First-principles data

Calculations on a Zn atom (neighbours O at 2.03, 2.03 and 2.05 Å; H at 1.54 Å; nearest metal Zn at 2.67 Å; 1.54 Å from the defect) at an O vacancy with one H 2.2 Å away (charge -1; as H on metal; the missing O was bonded to 1 In and 3 Zn; the metals nearest to the vacant site are Zn at 1.5 Å, In at 1.9 Å, Zn at 2.4 Å, Zn at 2.5 Å and Zn at 3.7 Å) in amorphous mixed oxide of indium, gallium and zinc in the atomic proportions 2:1:2 with r2SCAN (remark: not checked against measurements; a learned potential made the glass; metals trap two of the electrons, and in HSE06 such forms are almost never as stable as charge +1; without the cell's charged background, about 0.2 eV higher per unit of positive charge; with the core hole its sign may differ) yield an initial-state contribution to the Zn 1s binding energy shift from the average over Zn atoms in the defect-free film of 0.61 eV and an initial-state Zn 1s core-level binding energy shift relative to the same atom in the defect-free structure of 0.09 eV.
With r2SCAN, we obtain for a Zn atom (bonded to 4 O; 3.83 Å from the defect) at an O vacancy (charge +2; the missing O was bonded to 2 In and 2 Zn; nearest metals Zn at 2.0 Å, In at 2.4 Å, Zn at 2.6 Å, In at 2.9 Å and Zn at 3.3 Å) in amorphous In-Zn mixed oxide with a molar In-to-Zn ratio of 1:5 (remark: not checked against measurements; a learned potential made the glass; without the cell's charged background, about 0.2 eV higher per unit of positive charge; with the core hole its sign may differ) an initial-state contribution to the Zn 1s binding energy shift from the average over Zn atoms in the defect-free film of 0.26 eV and an initial-state Zn 1s core-level binding energy shift relative to the same atom in the defect-free structure of 0.49 eV.
Calculations on a Zn atom (bonded to 4 O; 3.65 Å from the defect) at an O vacancy (charge +2; the missing O was bonded to 3 Ga; nearest metals Ga at 1.9 Å, Ga at 2.1 Å, Ga at 2.4 Å, Ga at 3.3 Å and Ga at 3.3 Å) in amorphous In-Ga-Zn oxide (In:Ga:Zn = 1:3:2) with r2SCAN (remark: not checked against measurements; a learned potential made the glass; includes a lasting rearrangement of the glass; without the cell's charged background, about 0.2 eV higher per unit of positive charge; with the core hole its sign may differ) yield an initial-state contribution to the Zn 1s binding energy shift from the average over Zn atoms in the defect-free film of -0.37 eV and an initial-state Zn 1s core-level binding energy shift relative to the same atom in the defect-free structure of 0.05 eV.
Calculations on a Zn atom (bonded to 4 O; 2.94 Å from the defect) at an O vacancy (charge +2; the missing O was bonded to 4 Zn; nearest metals Zn at 1.9 Å, Zn at 2.1 Å, Zn at 2.4 Å, Zn at 2.9 Å and Zn at 2.9 Å) in amorphous In-Zn oxide (In:Zn = 1:3) with r2SCAN (remark: not checked against measurements; a learned potential made the glass; without the cell's charged background, about 0.2 eV higher per unit of positive charge; with the core hole its sign may differ) yield an initial-state contribution to the Zn 1s binding energy shift from the average over Zn atoms in the defect-free film of 0.23 eV and an initial-state Zn 1s core-level binding energy shift relative to the same atom in the defect-free structure of 0.09 eV.